First-principles data

Within PBE+D3, K$_2$Si$_2$O$_5$ [I4$_1$/a] (+1% biaxial strain in the (110) plane) is found to have an effective mass of electrons of 0.51 mₑ.
GaAlS$_3$ [Pmn2$_1$] was studied in DFT-PBEsol, where its effective mass of electrons equals 0.32 mₑ.
Within DFT-PBEsol, KSbO$_2$ [C2/c] is found to have an effective mass of electrons of 0.65 mₑ.
Within DFT-PBEsol, InScAl2O6 [I-42m] (on the lattice of YScAl2O6) is found to have an effective mass of electrons of 0.50 mₑ.
Within DFT (LDA), Mg$_3$ZnS$_4$ [C2/m] (-2.4% biaxial strain in the (010) plane) (remark: doubtful) is found to have an effective mass of electrons of 0.30 mₑ.
Within DFT-PBE, ScIn2GaO6 [R3] is found to have an effective mass of electrons of 0.27 mₑ.
Ga$_3$AlO$_6$ [R3] was studied in PBE+D3(BJ), where its effective mass of electrons equals 0.26 mₑ.
Within PBE+D3(BJ), Mo$_2$Se$_3$Te [P3m1] is found to have an effective mass of electrons of 0.61 mₑ.
Within DFT-PBEsol, ordered Ba₀.₅Sr₀.₅HfO₃ [#123] (+3% equibiaxial strain in (110)) is found to have an effective mass of electrons of 0.46 mₑ.
Mg$_2$Zn$_3$O$_5$ [Imm2] was studied in DFT (LDA), where its effective mass of electrons equals 0.25 mₑ.
CaYbMg$_4$Bi$_4$ [C2/m] was studied in DFT-PBEsol, where its effective mass of electrons equals 0.04 mₑ.
Within rSCAN, CsTlCl$_3$ [Fm$\bar{3}$m] is found to have an effective mass of electrons of 0.31 mₑ.